Computed values

Within transition-state theory on rev-vdW-DF2//r2SCAN+rVV10 (no better than guessing on published processes), the initial uptake of triethylaluminium after the inhibitor aniline (100 Pa; a layer with a one-molecule gap in each cell wherever it stays) on bare W(110) versus amorphous Si3N4 with surface densities of 4.3 nm⁻² NH2 and 4.3 nm⁻² NH (precursor at 10 Pa) (remark: this method missed its lab check on sticking probabilities; first steps on ideal surfaces, not a film's selectivity; one patch of a glass that a learned potential made; the slab has a lower form; this approach missed its lab check on selectivity; uptake on W(110) may be too high) is found to have a log10 of the uptake rate ratio of W(110) to Si3N4 at 150 °C of 0.1, a log10 of the uptake rate ratio of W(110) to Si3N4 at 250 °C of 0.9 and a log10 of the uptake rate ratio of W(110) to Si3N4 at 350 °C of 1.8.